compound & symmetry & system & functional & result \\
\hline
monoclinic Pt$_2$TaSe$_3$Te$_3$ & Cm & - & SOGGA & density of states within about 0.2 eV of the Fermi level 0.498 states/eV per atom \\
tetragonal gadolinium cuprate & I4/mmm & - & r2SCAN+SOC & density of states within about 0.2 eV of the Fermi level 0.099 states/eV per atom; largest spin moment on one atom 6.726 μB; largest orbital moment on one atom, in size 0.011 μB \\
NaCl-type ruthenium monohydride & - & - & LDA & density of states within about 0.2 eV of the Fermi level 0.571 states/eV per atom; mean Fermi velocity 6.043 10⁵ m/s \\
yttrium disilicide & - & film with its surfaces parallel to the (110) planes, about 8 Å thick, with Sc for the outermost Y & HSE06 & density of states within about 0.2 eV of the Fermi level 0.351 states/eV per atom \\